Calculated properties

* lone Ru adatom on stepped Cu(111) at the B step (triangular microfacet): transition-state theory on r2SCAN+rVV10 (remark: this method missed its lab check on barriers; the adatom is metastable, as it's lower once it enters or rearranges the surface; the prefactor is assumed, and may be tenfold off; only a scale, as the barrier is under 3 kT) rate per path of descending the step by exchange (25 °C) 4.3e+11 s⁻¹, rate per path of descending the step by exchange (100 °C) 5.4e+11 s⁻¹, rate per path of descending the step by exchange (250 °C) 7e+11 s⁻¹, rate per path of descending the step by exchange (400 °C) 8.1e+11 s⁻¹
* tetragonal dimolybdenum boride, r2SCAN-relaxed structure: DFT-HSE06 (remark: the lattice has imaginary phonons at 295 K in one or more functionals) mean Fermi velocity 6.13 ×10⁵ m/s
* amorphous In-Ga-Zn-O (In:Ga:Zn = 3:1:2), H atom (neighbours Ga at 1.77 Å (which has 4 O), In at 1.83 Å (4 O); nearest O at 2.29 and 2.48 Å) at interstitial H (charge -1; as H on metal; nearest metals Ga at 1.8 Å, In at 1.8 Å, Zn at 2.9 Å, In at 3.0 Å and In at 3.3 Å): LAK on r2SCAN geometries (remark: such values missed their lab check, which had only other elements; a learned potential made the glass; usually not the lowest form at this charge) quadrupole coupling C_Q of ²H 0.056 MHz, field-gradient asymmetry η 0.49
* amorphous In-Ga-Zn oxide (In:Ga:Zn = 1:3:2), O atom (neighbours Ga at 1.93 Å (which has 5 O), Ga at 1.94 Å (5 O), Zn at 2.04 Å (5 O), In at 2.16 Å (5 O)), defect-free, quenched sample 7: LAK ΔSCF on r2SCAN geometries (remark: not checked against measurements; a learned potential made the glass) core-level O 1s binding-energy shift (relative to its element's mean in the defect-free film) 0.21 eV
* NO adsorbed on N/Ti-terminated TiN(100), A = 1.07 nm²: rev-vdW-DF2 work function (9.3 per nm²) 5.74 eV, mean Bader charge per adsorbate (9.3 per nm²) -0.39 e, work function (11.2 per nm²) 5.90 eV, mean Bader charge per adsorbate (11.2 per nm²) -0.38 e, work function (15.8 per nm²) 6.17 eV, mean Bader charge per adsorbate (15.8 per nm²) -0.36 e
* Hf0.5Zr0.5O2 in the polar orthorhombic phase (space group Pca2_1, No. 29) with uncompensated V_O on 3.12% of O sites, (111) film, 0% biaxial strain, one Hf16Zr16O62 SQS: r2SCAN+rVV10 (remark: not checked against measurements) lattice constant a 5.247 Å, lattice constant b 5.044 Å, lattice constant c 5.042 Å
* dissociative electron attachment to gas-phase MoF5(NH2) producing MoF5⁻ and NH2: r2SCAN-D4//ωB97X-D3(BJ) (remark: not checked against measurements) thermochemical threshold energy at 0 K -0.46 eV
* amorphous oxide of Ga and Zn in the atomic ratio 1:1, Ga atom (bonded to 5 O at 1.88 to 2.02 Å), undefected host, quenched structure no. 2: DFT-r2SCAN (remark: such values missed their lab check; a learned potential made the glass; the sign means little, as η is near 1) quadrupole coupling C_Q of ⁷¹Ga 12.6 MHz, field-gradient asymmetry η 0.96
* tetragonal (P42/nmc) Hf0.5Zr0.5O2:Sc with Sc at a cation-site fraction of 6.25% and compensating V_O at an O-site fraction of 1.56%, in-plane lattice fixed to the polar phase's (111) plane at -2% biaxial strain, most stable orientation of this phase, one Hf15Zr15Sc2O63 special quasirandom structure: DFT-PBEsol (remark: not checked against measurements; the tetragonal cell is distorted, and is tetragonal only on average) shortest edge of the pseudocubic cell 5.072 Å, middle edge of the pseudocubic cell 5.073 Å, longest edge of the pseudocubic cell 5.199 Å
* wurtzite gallium(III) nitride, As_Ga defect, charge +1, spin 1/2, about C3v symmetry, nucleus: Ga with 4 N at 1.93 to 1.94 Å, 1.93 Å from the atom with the most spin, mean of 3 alike: DFT-HSE06 (remark: this charge is never the stable one) quadrupole coupling eQVzz/h of ⁶⁹Ga -5.50 MHz, field-gradient asymmetry η 0.70, net spin on the atom (in its Voronoi cell) 0.001 electrons, net s spin on the atom (in its PAW sphere) -0.002 electrons, net p spin on the atom (in its PAW sphere) -0.002 electrons, net d spin on the atom (in its PAW sphere) 0.002 electrons
* antipolar orthorhombic (Pbca) Hf0.5Zr0.5O2 with Zn on 9.38% of the cation sites and compensating vacancies on 4.69% of the O sites, stress-free, one quasi-random Zr15Hf14Zn3O61 cell: DFT-PBEsol (remark: not checked against measurements) energy relative to the polar Pca21 phase -9.2 meV per formula unit
* gas-phase reaction MoCl5 + HOSiH2OSiH2OH → Mo(OSiH2OSiH2OH)Cl4 + HCl, second reactant: a molecular model of a pair of neighbouring silanols; surface modeled: silica: ωB97X-D3(BJ) Mo-Cl distance (reacting bond in the first reactant) 2.28 Å, Mo-Cl Mayer bond order (reacting bond in the first reactant) 1.13, Hirshfeld charge on the Mo in the first reactant 0.65 e, H-O distance (reacting bond in the second reactant) 0.97 Å, H-O Mayer bond order (reacting bond in the second reactant) 0.93
* H interstitial in amorphous Ga-Zn-O (Ga:Zn = 2:1), 168-atom model no. 6: HSE06 + transition-state theory with r2SCAN prefactors (remark: a learned potential made the glass; the activation energy is too high, to judge by measurements) log10 of the defect's diffusivity in cm²/s (at 100 °C, Fermi level at the conduction band minimum, with trapping at charge -1) -18.7, log10 of the defect's diffusivity in cm²/s (at 200 °C, Fermi level at the conduction band minimum, with trapping at charge -1) -15.0, log10 of the defect's diffusivity in cm²/s (at 300 °C, Fermi level at the conduction band minimum, with trapping at charge -1) -12.6, log10 of the defect's diffusivity in cm²/s (at 400 °C, Fermi level at the conduction band minimum, with trapping at charge -1) -10.9
* interstitial C at the metastable form of the coincidence interface of NiAl(110) with N-terminated wurtzite AlN(000-1), one solute atom per 0.93 nm², matched at 8:11 surface cells, rotated by 12.4°, AlN strained by 3.7% and -2.7%: DFT-PBEsol (remark: not checked against measurements; an idealized interface, with no sites tried inside the AlN; the clean interface may be only metastable) segregation energy from an interstitial site in bulk NiAl (negative if bound) (most stable site) -2.03 eV
* amorphous oxide of In and Ga in the atomic ratio 1:1, O atom (of a hydroxyl; neighbours In at 2.18 Å (which has 6 O), In at 2.19 Å (6 O); H at 0.981 Å; 0.98 Å from the defect) at interstitial H (charge +1; as a hydroxyl; nearest metals In at 2.7 Å, In at 2.7 Å, In at 2.7 Å, Ga at 3.0 Å and In at 3.3 Å): DFT-r2SCAN (remark: not checked against measurements; a learned potential made the glass; without the cell's charged background, about 0.2 eV higher per unit of positive charge; with the core hole its sign may differ) initial-state O 1s binding-energy shift (relative to its element's mean in the defect-free film) 0.26 eV, initial-state O 1s binding-energy shift (relative to the same atom without the defect) 0.58 eV
* B2 ScIr (Pm-3m), r2SCAN-relaxed structure: LAK ballistic conductance per area (across the (001) plane) 0.186 ×10¹⁵ S/m², ballistic conductance per area (across the (110) plane) 0.202 ×10¹⁵ S/m², ballistic conductance per area (across the (111) plane) 0.203 ×10¹⁵ S/m²